Relaxed structures from a DFT study of the etch step (*O)2SiF2 + CF2(g) → (*O)SiF2-CF2-*O (CF2 inserting into the Si-O back bond; once the site has reacted with 1 HF) on amorphous SiO2 with 4.1 F per nm²

They can include metastable forms, forms that only their symmetry keeps from distorting, and reference structures, such as a clean host or a free molecule. Many lattices were held, and may come from another functional. Learned potentials proposed many of the starting structures, and made any amorphous part.

A slab (1 C, 9 F, 7 H, 54 O and 29 Si atoms), relaxed in r2SCAN+rVV10 with the first 34 atoms held:
100
Lattice="12.0481 0 0 -0.1842 12.0409 0 0 0 25" pbc="T T F"
H 6.495 8.504 6
H 1.397 2.37 6.221
H 5.891 4.253 6.189
H 11.44 11.547 6.235
O 0.269 11.591 6.618
O 0.771 2.226 6.933
O 8.161 3.645 7.092
H 10.633 4.226 7.212
Si 6.606 3.958 7.436
Si 6.571 8.685 7.449
Si 0.771 0.764 7.654
O 7.192 10.182 7.744
H 2.94 4.14 7.884
Si 9.444 3.98 8.027
O 5.941 2.668 8.148
O 7.549 7.546 8.092
O 5.076 8.57 8.086
O 2.237 0.405 8.21
O 6.488 5.182 8.481
O 9.145 0.083 8.704
O 11.695 0.874 8.784
O 9.067 5.368 8.81
O 3.884 10.753 8.875
O 9.703 2.679 8.951
Si 7.654 6.183 8.968
Si 7.948 10.878 9.001
Si 3.326 0.06 9.347
Si 10.2 1.178 9.301
Si 4.285 9.267 9.312
O 8.806 9.659 9.647
O 2.968 8.441 9.835
O 6.863 11.426 10.101
O 5.329 9.28 10.562
O 2.308 11.819 10.685
Si 2.957 4.268 9.351
O 2.973 5.866 9.494
Si 5.346 2.515 9.637
O 4.482 1.149 9.661
O 4.334 3.712 10.001
O 1.733 3.565 10.176
O 7.35 6.459 10.535
O 6.624 2.645 10.618
Si 2.861 7.021 10.588
O 10.258 1.028 10.903
Si 9.253 9.527 11.206
O 1.444 6.798 11.343
O 10.798 9.9 11.405
O 4.163 7.033 11.572
Si 1.285 3.242 11.717
Si 7.146 11.558 11.709
O 11.722 3.07 11.757
O 8.999 8.041 11.768
Si 7.561 2.564 11.931
O 9.072 3.15 11.864
Si 4.983 8.406 11.92
Si 10.394 2.189 12.035
Si 7.682 7.126 11.964
O 8.343 10.55 12.069
Si 2.041 0.263 12.151
O 7.755 0.989 12.191
O 2.007 1.882 12.239
O 0.356 11.766 12.315
O 6.426 8.003 12.516
O 1.685 4.526 12.649
Si 11.617 10.416 12.696
O 5.922 11.239 12.739
Si 1.213 6.074 12.781
O 4.011 9.243 12.893
O 6.809 3.322 13.136
O 8.002 6.028 13.102
O 0.573 9.212 13.09
F 4.231 3.161 13.153
O 11.728 6.126 13.34
O 2.791 11.598 13.274
O 10.431 1.493 13.478
O 2.024 7.045 13.82
O 10.642 10.879 13.906
Si 5.506 3.384 14.05
Si 3.412 10.275 13.987
Si 1.276 8.416 14.323
Si 5.951 11.431 14.358
Si 10.71 0.329 14.571
F 5.389 4.786 14.744
Si 8.311 6.099 14.68
O 6.326 0.934 14.804
Si 11.319 6.547 14.869
O 2.354 9.461 14.917
F 7.23 10.699 14.934
O 4.621 10.765 14.944
O 9.738 6.78 14.965
F 0.061 0.68 15.216
C 5.566 1.958 15.313
F 8.29 4.639 15.257
O 0.083 7.893 15.3
F 7.23 6.954 15.423
F 4.305 1.512 15.598
O 9.598 0.339 15.722
H 8.717 11.718 15.695
F 11.727 5.375 15.835
F 6.115 2.337 16.492

A slab (1 C, 9 F, 7 H, 54 O and 29 Si atoms), relaxed in r2SCAN+rVV10 with the first 34 atoms held:
100
Lattice="12.0481 0 0 -0.1842 12.0409 0 0 0 25" pbc="T T F"
H 6.495 8.504 6
H 1.397 2.37 6.221
H 5.891 4.253 6.189
H 11.44 11.547 6.236
O 0.269 11.59 6.618
O 0.771 2.226 6.933
O 8.161 3.645 7.092
H 10.634 4.226 7.212
Si 6.606 3.958 7.436
Si 6.571 8.685 7.449
Si 0.771 0.764 7.654
O 7.192 10.182 7.744
H 2.94 4.14 7.884
Si 9.444 3.98 8.027
O 5.941 2.668 8.148
O 7.549 7.546 8.092
O 5.076 8.57 8.086
O 2.237 0.405 8.21
O 6.488 5.182 8.481
O 9.145 0.083 8.704
O 11.695 0.874 8.784
O 9.067 5.368 8.81
O 3.884 10.753 8.875
O 9.703 2.679 8.951
Si 7.654 6.183 8.968
Si 7.948 10.878 9
Si 3.326 0.06 9.346
Si 10.2 1.178 9.301
Si 4.285 9.267 9.312
O 8.806 9.659 9.647
O 2.968 8.441 9.835
O 6.863 11.426 10.101
O 5.329 9.28 10.562
O 2.308 11.819 10.685
Si 2.953 4.265 9.351
O 2.965 5.864 9.491
Si 5.343 2.518 9.636
O 4.483 1.149 9.662
O 4.329 3.711 10.004
O 1.728 3.561 10.18
O 7.35 6.487 10.523
O 6.645 2.664 10.586
Si 2.867 7.019 10.587
O 10.251 1.035 10.905
Si 9.267 9.539 11.202
O 1.456 6.792 11.355
O 10.816 9.907 11.387
O 4.173 7.027 11.562
Si 1.291 3.238 11.723
Si 7.148 11.555 11.711
O 11.726 3.065 11.775
O 9.003 8.062 11.781
Si 7.545 2.568 11.914
O 9.057 3.146 11.874
Si 4.995 8.395 11.919
Si 10.387 2.192 12.043
Si 7.698 7.125 11.96
O 8.381 10.587 12.059
Si 2.057 0.266 12.155
O 7.704 0.997 12.201
O 2.029 1.887 12.251
O 0.368 11.776 12.33
O 6.433 7.981 12.529
O 1.708 4.516 12.656
Si 11.632 10.416 12.683
F 4.812 2.364 12.808
Si 1.231 6.063 12.789
O 5.958 11.178 12.76
O 4.016 9.226 12.895
O 8.06 5.973 13.019
O 6.804 3.366 13.138
O 0.589 9.21 13.066
O 11.743 6.103 13.347
O 2.807 11.593 13.274
O 10.422 1.482 13.478
C 5.576 3.142 13.683
F 4.93 4.327 13.785
O 2.025 7.042 13.834
O 10.651 10.857 13.898
Si 3.416 10.263 13.983
Si 1.27 8.418 14.313
Si 6.003 11.318 14.383
Si 8.538 5.698 14.52
Si 10.666 0.303 14.557
F 9.075 4.226 14.647
O 6.403 0.778 14.917
Si 11.33 6.538 14.871
O 2.346 9.462 14.913
F 7.212 10.469 14.947
O 9.732 6.699 14.953
O 4.622 10.735 14.952
F 12.03 0.658 15.273
Si 5.729 2.179 15.31
O 0.056 7.913 15.276
F 7.333 5.881 15.503
O 9.469 0.293 15.624
H 8.782 11.521 15.728
F 11.781 5.401 15.86
F 4.315 1.977 15.956
F 6.648 2.967 16.3
